Simulation summary

Calculations on the reaction MoCl5* → MoCl4* + Cl* on Mo(321) precovered with 5.4 Al per nm² (1.11 nm² cell) with rev-vdW-DF2 (remark: this method missed its lab check on clean surfaces' barriers) yield an apparent activation barrier, referenced to the gas-phase reactant of -4.82 eV.
Calculations on the reaction H2O2* → 2 OH* on Rh(111) precovered with 3.0 CH2CHCH2 per nm² (1.01 nm² cell) with rev-vdW-DF2 (remark: this method missed its lab check on clean surfaces' barriers; any barrier to entering the layer is left out) yield an apparent activation barrier, referenced to the gas-phase reactant of -0.56 eV.
Calculations on the reaction Ir(Me-amd)(CO)2* → Ir(Me-amd)(CO)* + CO* on Ir(111) precovered with 6.2 CH3 per nm² (1.61 nm² cell, Me-amd: N,N'-dimethylacetamidinate) with RPBE//rev-vdW-DF2 yield an apparent activation barrier, referenced to the gas-phase reactant of 1.42 eV and a ΔE$_{TS}$ relative to the clean surface (gas-phase reference for both) of 2.06 eV.
With RPBE//rev-vdW-DF2, we obtain for the reaction Sc(Me-amd)Cp2* → Sc(CH3NC(CH3)NCH2)Cp2* + H* on Al/Sc-terminated Al3Sc(111) precovered with 10.3 Sc per nm² (2.03 nm² cell, Me-amd: N,N'-dimethylacetamidinate) (remark: further bonds break past the saddle) an apparent activation barrier, referenced to the gas-phase reactant of -1.13 eV.
With RPBE//rev-vdW-DF2, we obtain for the reaction NiCp2* → Ni(cyclo[CCHCHCHCH])(Cp)* + H* on Ni/Si-terminated NiSi(111) precovered with 2.6 N(CH3)2 per nm² (lateral cell area: 1.54 nm²) (remark: any barrier to entering the layer is left out) an apparent activation barrier, referenced to the gas-phase reactant of 1.57 eV.
With RPBE//rev-vdW-DF2, we obtain for the dissociation of adsorbed CH$_{3}$CH$_{2}$OH into adsorbed CH$_{3}$CH$_{2}$O and H on the Ru(0001) surface precovered with 1.9 MeCp ligands per nm² (lateral cell area: 1.59 nm²) (remark: any barrier to entering the layer is left out) an apparent activation barrier, referenced to the gas-phase reactant of 0.87 eV.
With RPBE//rev-vdW-DF2, we obtain for SiHCl$_{3}$(a) → SiCl$_{3}$(a) + H(a) on Si-terminated t-MoSi$_{2}$(112) predosed to a coverage of 14.5 F atoms/nm² (lateral cell area: 1.24 nm²) (remark: the layer has a lower arrangement that the search missed; the surface itself rearranges; the layer rearranges into a higher form than its reference, and a lower one may exist; may include a further rebuilding of the surface) an apparent activation barrier, referenced to the gas-phase reactant of 2.61 eV and a ΔE$_{TS}$ relative to the clean surface (gas-phase reference for both) of 1.71 eV.
With r2SCAN+rVV10//rev-vdW-DF2, we obtain for the reaction AlH(CH3)2* → AlH(CH3)* + CH3* on Al/Ni-terminated NiAl(110) precovered with 3.7 (Cp) per nm² (1.64 nm² cell) (remark: the same calculation in rev-vdW-DF2 missed its lab check on clean surfaces' barriers; the barrier may be far too high, as the path may not begin at the reactant's lowest pose; any barrier to entering the layer is left out) an apparent activation barrier, referenced to the gas-phase reactant of -1.12 eV.
With RPBE//rev-vdW-DF2, we obtain for the reaction AlH2(acac)* → AlH(acac)* + H* on Co(0001) (acac: acetylacetonate) an apparent activation barrier, referenced to the gas-phase reactant of 0.20 eV.
With RPBE//rev-vdW-DF2, we obtain for the reaction RuF5* → RuF4* + F* on Ru/Si-terminated CsCl-type RuSi(110) precovered with 7.2 CH3 per nm² (0.97 nm² cell) (remark: the saddle has no imaginary mode on a rigid slab; the surface itself rearranges; the layer rearranges into a higher form than its reference, and a lower one may exist; the saddle is mainly another motion than the bond's breaking) an apparent activation barrier, referenced to the gas-phase reactant of 0.33 eV and a ΔE$_{TS}$ relative to the clean surface (gas-phase reference for both) of 2.50 eV.
Calculations on Si$_{3}$H$_{8}$* → SiH$_{3}$SiH$_{2}$SiH$_{2}$* + H* on the Si-terminated CoSi$_{2}$(111) surface with 6.3 CH$_{2}$CHCH$_{2}$/nm² preadsorbed (lateral cell area: 1.12 nm²) with r2SCAN+rVV10//rev-vdW-DF2 (remark: the same calculation in rev-vdW-DF2 missed its lab check on clean surfaces' barriers; the barrier may be too high, as the path starts above the reactants' lowest state; the surface itself rearranges; the layer rearranges into a higher form than its reference, and a lower one may exist; the search may have missed a lower arrangement of the layer; a lower path may have been missed; only an estimate, as no saddle converged) yield an apparent activation barrier, referenced to the gas-phase reactant of 1.14 eV.
Calculations on NbBr$_{5}$* → NbBr$_{4}$* + Br* on the Si-terminated NbSi$_{2}$(10-12) surface with 6.5 CH$_{3}$/nm² preadsorbed (lateral cell area: 1.53 nm²) with optB88-vdW//rev-vdW-DF2 (remark: the same calculation in rev-vdW-DF2 missed its lab check on clean surfaces' barriers; the barrier may be far too high, as the path may not begin at the reactant's lowest pose; the surface itself rearranges; the layer rearranges into a higher form than its reference, and a lower one may exist; may include a further rebuilding of the surface; any barrier to entering the layer is left out; only an estimate, as no saddle converged) yield an apparent activation barrier, referenced to the gas-phase reactant of -0.09 eV.
With r2SCAN+rVV10//rev-vdW-DF2, we obtain for the reaction WF6* → WF5* + F* on Si-terminated tetragonal WSi2(112) precovered with 6.4 Cl per nm² (1.24 nm² cell) (remark: the same calculation in rev-vdW-DF2 missed its lab check on clean surfaces' barriers; the layer has a lower arrangement that the search missed; the surface itself rearranges; may include a further rebuilding of the surface) an apparent activation barrier, referenced to the gas-phase reactant of 0.14 eV.
Calculations on the surface step Co(CO)$_{3}$(NO)(ads) → Co(CO)$_{3}$(ads) + NO(ads) on Co/Si-terminated CoSi(100) with a preadsorbed CO coverage of 3.4 nm⁻² (lateral cell area: 1.17 nm²) with optB88-vdW//rev-vdW-DF2 (remark: the same calculation in rev-vdW-DF2 missed its lab check on clean surfaces' barriers; the barrier may be too high, as the path starts above the reactants' lowest state) yield an apparent activation barrier, referenced to the gas-phase reactant of -1.54 eV.
With r2SCAN+rVV10//rev-vdW-DF2, we obtain for the reaction TiF4* → TiF3* + F* on Al-terminated γ-TiAl(110) precovered with 8.8 CH3 per nm² (lateral cell area: 1.37 nm²) (remark: the same calculation in rev-vdW-DF2 missed its lab check on clean surfaces' barriers; the layer has a lower arrangement that the search missed; the barrier may be too high, as the path starts above the reactants' lowest state; the surface itself rearranges; the layer rearranges into a higher form than its reference, and a lower one may exist; the search may have missed a lower arrangement of the layer; may include a further rebuilding of the surface; the layer is metastable; any barrier to entering the layer is left out; the slab's lower magnetic state isn't used) an apparent activation barrier, referenced to the gas-phase reactant of -1.11 eV.
Calculations on SiH$_{3}$N(CH$_{3}$)$_{2}$* → SiH$_{2}$N(CH$_{3}$)$_{2}$* + H* on the Si-terminated TaSi$_{2}$(10-12) surface with 7.9 CH$_{3}$/nm² preadsorbed (lateral cell area: 1.53 nm²) with r2SCAN+rVV10//rev-vdW-DF2 (remark: the same calculation in rev-vdW-DF2 missed its lab check on clean surfaces' barriers; the layer has a lower arrangement that the search missed; the surface itself rearranges) yield an apparent activation barrier, referenced to the gas-phase reactant of 0.36 eV.